First-principles data

crystal	space group	functional	average volume per atom [Å^3/atom]
SrCaSi2F12	R-3, no. 148	r2SCAN	14
Cu2TaO3	P1	r2SCAN	13